Simulation summary

We ran r²SCAN+rVV10 on MoIn2AgS2 (space group P-6m2) and found that its K_0 is 44 GPa.
We ran r²SCAN+rVV10 on Bi4PdTe3 (space group R3m) and found that its density ρ is 8.84 g/cm³, its E_hull (compound itself excluded from the hull) is 90 meV atom⁻¹, its atomization energy per atom is 2.93 eV per atom and its density of states at the Fermi level is 0.028 per eV per atom.
We ran r²SCAN+rVV10 on the (110) surface of thortveitite (Sc2Si2O7) (space group C2/m) and found that its surface energy γ is 1.21 J/m².
We ran r²SCAN on SiPo2 (space group P2_1/c) and found that its formation energy per atom is 0.09 eV per atom.
We ran a fit to the RPA's screening (on r²SCAN's bands) on AgBr (space group P4/nmm) and found that its range-separation parameter of the model dielectric function is 1.31 Å⁻¹.
We ran TASK on Ag2GaAlSe4 (space group I-4) and found that its calculated smallest vertical gap minus fundamental gap at the TASK level is 0.00 eV.
When TaMg2N3 (space group C2/m) is calculated with Meep, on r²SCAN with the gap of HSE06, the WGP ER (λ = 193 nm) is 26.7 dB and the wire-grid polarizer transmittance at 193 nm is 31 %.
When AgReCa2H6 (space group Fm-3m) is calculated with r²SCAN, the density ρ is 5.98 g/cm³, the E_hull (compound itself excluded from the hull) is 78 meV atom⁻¹ and the atomization energy per atom is 3.20 eV per atom.